According to r2SCAN meta-GGA, NbNiB (Cmcm) has a formation energy per atom of -0.59 eV atom⁻¹. According to r2SCAN meta-GGA, Ti3Se3S (P63/m) has a formation energy per atom of -1.47 eV atom⁻¹.